Simulation summary

When Ac₃PdO₆ [P1̄] is calculated with r2SCAN meta-GGA, the mean Bader charge (Pd) is 1.02 e, the mean Bader charge (Ac) is 2.25 e and the mean Bader charge (O) is -1.29 e.

When Ba3AlP3 [Cmce] is calculated with r2SCAN+rVV10 shifted to the HSE06 gap, the refractive index at 589 nm (along a) is 3.52, the refractive index at 589 nm (along b) is 3.26 and the refractive index at 589 nm (along c) is 3.13.